Calculated properties

Crystal, Case, Theory, Remark, O 1s BE shift (initial state only) vs. mean O BE of the defect-free film [eV], "O 1s binding energy shift in the initial-state approximation, relative to the same atom without the defect [eV]"
amorphous InGaZnO4 of low density (4.75 g/cm³), "O atom (bonded to 2 Ga and 1 Zn; 2.88 Å from the defect) at an O vacancy holding one H (charge +1; as H on metal; the missing O was bonded to 2 In and 1 Ga; nearest metals Ga at 1.9 Å, In at 2.4 Å, In at 2.9 Å, Zn at 3.3 Å and Zn at 4.0 Å)", r²SCAN, "not checked against measurements; a learned potential made the glass; without the cell's charged background, about 0.2 eV higher per unit of positive charge; with the core hole its sign may differ", 0.54, 0.12